{"formula": "glassy InGaZnO4", "case": "O atom (bonded to 2 In and 2 Zn; to 2 In and 1 Zn without the defect; 3.94 Å from the defect) at an O vacancy (charge +2; the missing O was bonded to 1 In, 1 Ga and 1 Zn; nearest metals Zn at 2.0 Å, Ga at 2.3 Å, In at 2.5 Å, Ga at 3.1 Å and Ga at 3.3 Å)", "xc": "r2SCAN meta-GGA", "remark": "not checked against measurements; a learned potential made the glass; without the cell's charged background, about 0.2 eV higher per unit of positive charge; with the core hole its sign may differ", "ΔEB(O 1s, initial state) with respect to the pristine-film O average [eV]": -0.04, "initial-state chemical shift of the O 1s XPS binding energy from the same atom's defect-free value [eV]": 0.54}